With LAK on r2SCAN geometries, we obtain for a Ga atom (bonded to 4 O; to 5 O without the defect; 3.74 Å from the defect) at an O vacancy holding one H (charge -1; as H on metal; the missing O was bonded to 2 In, 1 Ga and 1 Zn; nearest metals Zn at 1.6 Å, In at 2.0 Å, In at 2.7 Å, Ga at 3.3 Å and Zn at 3.4 Å) in low-density amorphous InGaZnO4 (5.53 g/cm³) (remark: such values missed their lab check; a learned potential made the glass; metals trap two of the electrons, and in HSE06 such forms are almost never as stable as charge +1; includes a lasting rearrangement of the glass) a ⁷¹Ga quadrupole coupling constant (C_Q) of 32.2 MHz.